{"compound": "LaAgI4O12", "space_group": "Cc", "method": "r²SCAN+rVV10", "wavenumber of the lowest optical phonon at the Γ point [1/cm]": 32, "highest Γ-point phonon frequency including LO–TO splitting [1/cm]": 844, "lowest principal static relative permittivity": 10.68}
{"compound": "calcium cadmium phosphide CaCd2P2", "space_group": "P-3m1", "method": "r²SCAN+rVV10", "wavenumber of the lowest optical phonon at the Γ point [1/cm]": 78, "highest Γ-point phonon frequency including LO–TO splitting [1/cm]": 315}
{"compound": "antimony selenoiodide", "space_group": "Pnma", "method": "r²SCAN+rVV10", "wavenumber of the lowest optical phonon at the Γ point [1/cm]": 25, "highest Γ-point phonon frequency including LO–TO splitting [1/cm]": 223, "average polar-mode frequency ⟨ω⟩ [1/cm]": 42}
{"compound": "AgC2O2", "space_group": "C2/m", "method": "r²SCAN+rVV10", "wavenumber of the lowest optical phonon at the Γ point [1/cm]": 45, "highest Γ-point phonon frequency including LO–TO splitting [1/cm]": 1804}